[r2SCAN] As for Ge in the film (site 3, with 1 Ti and 3 Ge as neighbours) at a contact of amorphous Ti0.50(Si,Ge)0.50 on Si0.5Ge0.5, sample 11: added volume ΔV from the dopant = 4.18 Å^3, residual energy (dopant removed) = 0.12 eV, absolute residual volume change after dopant removal = 2.6 Å^3
[r2SCAN] aluminum impurity occupying silicon site 4 in plane 4, surrounded by 4 Si, at an amorphous Ti0.50Si0.50 contact on silicon (sample 9): added volume ΔV from the dopant = 1.48 Å^3, residual energy (dopant removed) = 0.0014 eV, absolute residual volume change after dopant removal = 0.28 Å^3